TiCoNi₂Al₂ in Amm2, under 12 GPa by PET-OMat-S (machine-learned potential) => average volume per atom 12 Å3/atom
theta-TaN by PET-OMAD-S (machine-learned potential) => Hill-averaged shear modulus G_H 200.4 GPa, E_Hill 495.9 GPa, elastic modulus C11 564.7 GPa, elastic modulus C12 181.9 GPa, elastic modulus C13 160.6 GPa, elastic modulus C33 706.3 GPa; vs measured: TaN (ε, P-62m): Young's modulus = 575.65 GPa (293 K)
ordered Ge₀.₇₅Si₀.₂₅ in R3̄m, +4.5% [112̄0]/[11̄00] shear strain by DFT-PBE => mean distance to the closest neighbouring atom 2.422 Å, distance from germanium to the closest atom in its first coordination shell 2.425 Å, longest Ge–X distance (X = first-shell neighbor) 2.491 Å
Pd₃Ni₃GeSi₂ in P6̄ by DFT (r2SCAN) => average volume per atom 13 Å3/atom